Simulation summary

With PBEsol, we obtain for CdPbBaO2Cl2 in No. 8 a volume of 22 Å³ per atom.